When MoO2(CH3)I adsorbed on the Mo(321) surface is calculated with r²SCAN+rVV10//rev-vdW-DF2 (remark: the same calculation in rev-vdW-DF2 missed its lab check; some starts fell apart, so it may be short-lived), the formation energy E_f with respect to solid molybdenum and gaseous CH4, HI, H2O and H2 is -5.65 eV.

We ran optB88-vdW//rev-vdW-DF2 on RuCp adsorbed on Ru(10-11) (remark: the same calculation in rev-vdW-DF2 missed its lab check) and found that its formation energy w.r.t. Ru(s) + CH4(g) + H2(g) is 4.25 eV.

We ran r2SCAN on F on O's site in amorphous In-Ga oxide (In:Ga = 1:2) (at an O site originally bonded to Ga at 1.94 Å, Ga at 1.97 Å, In at 2.19 Å, Fermi level at the conduction band minimum, against ½F2 and ½O2) (remark: a learned potential made the glass; not checked against measurements; one site in one model; includes a lasting rearrangement of the glass) and found that its formation energy in charge state -1 is 0.78 eV.

When SiH3* on Rh(111) at an acac precoverage of 1.3 nm⁻² (1.57 nm² cell, acac: acetylacetonate) is calculated with rev-vdW-DF2 (remark: this method missed its lab check on clean surfaces; a bond is so stretched that an adsorbate may be little more than its pieces; an adsorbed state may be short-lived), the formation energy ΔE_f with respect to gaseous SiH4 and H2 is -2.18 eV.